AlFe5Ti4 [P4/mmm, tetragonal] was studied in HSE06, where its DOS within ~0.2 eV of EF equals 0.202 states/eV per atom.